Pt on C's site in 3C-SiC [F-43m] (neutral) was studied in r2SCAN + T-matrix and Boltzmann transport (remark: this method missed its lab check; rough, as it's largely extrapolated to long waves), where its phonon heat conductivity for 1 × 10²¹ defects per cubic centimeter at 300 K equals 38.8 W m⁻¹ K⁻¹.
An O atom (neighbours Zn at 1.92 Å (which has 3 O), Zn at 1.94 Å (4 O), In at 2.08 Å (5 O); 2.77 Å from the defect) at interstitial H (charge -1; as H on metal; nearest metals Zn at 1.8 Å, In at 1.9 Å, In at 2.8 Å, Ga at 2.8 Å and In at 3.1 Å) in low-density a-InGaZnO4 (ρ = 5.24 g/cm³) was studied in LAK on r2SCAN geometries (remark: such values missed their lab check; a learned potential made the glass; usually not the lowest form at this charge), where its ¹⁷O quadrupole coupling constant (C_Q) equals 3.47 MHz and its quadrupolar asymmetry parameter η_Q equals 0.84.
a regular Si-O bond near the interface of SiO2 on GaN(1-100) (1.3 Å into the amorphous SiO2 from interface 1, total charge 0, reaction: Si-O + H2 → Si-H + H-O) was studied in r2SCAN+rVV10 (remark: one path at one site in one model; not checked against measurements), where its initial-state energy relative to the isolated neutral site and gas-phase H2 equals 0.08 eV, its E_TS − E(site⁰) − E(H2, gas) equals 2.97 eV and its energy change from the isolated neutral site and gaseous H2 to the final state equals 1.63 eV.
Within ωB97M-V without VV10//ωB97X-D3(BJ), gaseous Mo(C6H6)(CO) (name: (benzene)(carbonyl)molybdenum) is found to have a permanent electric dipole moment of 2.69 D.